{"compound": "hexagonal GaTaTiN", "space_group": "No. 187", "method": "r²SCAN", "reflectivity at 450 nm [%]": 56, "reflectivity at 550 nm [%]": 51, "reflectivity at 633 nm [%]": 50, "reflectivity at 650 nm [%]": 51}
{"compound": "cubic Na8SiSb4", "space_group": "No. 227", "method": "r2SCAN+rVV10", "theoretical min. direct gap (incl. SOC) [eV]": 0.31}
{"compound": "K2PuZrTe4", "space_group": "P2/m", "method": "r2SCAN+rVV10", "mean Bader basin volume V_Bader of K [Å3]": 22.1, "mean Bader basin volume V_Bader of Pu [Å3]": 23.2, "mean Bader basin volume V_Bader of Zr [Å3]": 16.7, "mean Bader basin volume V_Bader of Te [Å3]": 46.6}
{"compound": "Sn4GeTe5", "space_group": "I4", "method": "r2SCAN+rVV10", "mean Bader basin volume V_Bader of Sn [Å3]": 25.7, "mean Bader basin volume V_Bader of Ge [Å3]": 22.0, "mean Bader basin volume V_Bader of Te [Å3]": 36.8}
{"compound": "orthorhombic C8H9ClO2", "space_group": "No. 62", "method": "HSE06", "theoretical energy band gap [eV]": 4.62}
{"compound": "monoclinic Be2ZnNaF8", "space_group": "No. 12", "method": "HSE06", "theoretical spin-resolved band gap (one channel) [eV]": 9.59}
{"compound": "triclinic UCu2KBr8", "space_group": "No. 2", "method": "r2SCAN+U", "heat of formation [eV/atom]": -1.12}
{"compound": "tetragonal OsU2C2", "space_group": "No. 139", "method": "r²SCAN", "mean Bader effective charge Q_B of U [e]": 1.84, "mean Bader effective charge Q_B of Os [e]": -0.56, "mean Bader effective charge Q_B of C [e]": -1.56}
{"compound": "monoclinic C13H16O4", "space_group": "No. 4", "method": "r2SCAN+rVV10", "electron effective mass for density of states calculations [m₀]": 7.9, "conduction-band effective DOS at room temperature [cm⁻³]": 5.6e+20, "energy separation between the two lowest conduction bands [eV]": 0.04, "hole effective mass m_h* [m₀]": 12, "valence band DOS mass [m₀]": 16, "effective valence band density of states (300 K) [cm⁻³]": 1.6e+21}
{"compound": "rhombohedral Cr2MnNiO6", "space_group": "No. 146", "method": "r2SCAN+U", "magnetization M [Bohr magnetons per atom]": 0.70}
{"compound": "orthorhombic Zn6Ni6Zr", "space_group": "No. 71", "method": "r²SCAN", "ρ × λ (worst axis) [×10⁻¹⁶ Ω m²]": 24.6}
{"compound": "orthorhombic Yb5Si4", "space_group": "No. 62", "method": "r²SCAN", "N(E_F) with SOC [per eV per atom]": 3.74}